DFT results

formula; space group; system; method; remark; result
TaMn4Ga intermetallic; No. 216; neutral gallium antisite on the manganese site (Ga(Mn)), 24 atoms per supercell; HSE; -; "D(E) averaged from about 0.4 eV below to about 0.4 eV above EF 0.440 states/eV per atom; spin polarization near the Fermi level -10.42 %; total magnetic moment per cell 41.38 μB; maximum spin magnetic moment on a single atom 3.465 μB"
PdPt3P2Te6; C2/m; -; GGA-PBEsol; -; "D(E) averaged from about 0.4 eV below to about 0.4 eV above EF 0.349 states/eV per atom; Pd2PTe3–Pt2PTe3 mixing energy (P-3m1 endmembers as reference) 3.787 meV per atom"
bcc W; -; substitutional lithium dopant (Li(W)), 1 of 32 replaced; HSE; -; D(E) averaged from about 0.4 eV below to about 0.4 eV above EF 0.320 states/eV per atom
HfTi3As2P2; P3m1; Se substituting for P (next to 6 Ti), 1 in 8; GGA-PBEsol; -; D(E) averaged from about 0.4 eV below to about 0.4 eV above EF 0.363 states/eV per atom
Zr6CoGa2 intermetallic; No. 189; -; HSEsol; -; D(E) averaged from about 0.4 eV below to about 0.4 eV above EF 0.813 states/eV per atom
Fe8Co intermetallic; No. 139; -; GGA-PBEsol; -; "D(E) averaged from about 0.4 eV below to about 0.4 eV above EF 0.868 states/eV per atom; spin polarization near the Fermi level 23.92 %; maximum spin magnetic moment on a single atom 2.369 μB"
Ta4ScV7 intermetallic; No. 20; middle dopant pair; SCAN+rVV10; doubtful: the average over energy may be far from the value at the Fermi level itself, and can even change the other way; D(E) averaged from about 0.4 eV below to about 0.4 eV above EF 1.190 states/eV per atom
ScRh2Pt intermetallic; No. 123; silver on the rhodium site (Ag(Rh)), with 25% silver; OFR2; -; D(E) averaged from about 0.4 eV below to about 0.4 eV above EF 0.792 states/eV per atom
Ti5Ge3O; No. 193; zirconium on the titanium site (Zr(Ti)) (8-fold site), 1 of 20 replaced; r2SCAN+SOC; -; D(E) averaged from about 0.4 eV below to about 0.4 eV above EF 0.540 states/eV per atom
GeSiCSn; No. 26; antimony on the tin site (Sb(Sn)), 1 of 8 replaced; GGA-PBEsol; -; D(E) averaged from about 0.4 eV below to about 0.4 eV above EF 0.138 states/eV per atom
nickel silicide NiSi2; No. 225; magnesium on the silicon site (Mg(Si)), 1 of 32 replaced; HSE; doubtful; D(E) averaged from about 0.4 eV below to about 0.4 eV above EF 0.230 states/eV per atom
Nb2MoCN2; P3m1; -; GGA-PBEsol; -; D(E) averaged from about 0.4 eV below to about 0.4 eV above EF 0.230 states/eV per atom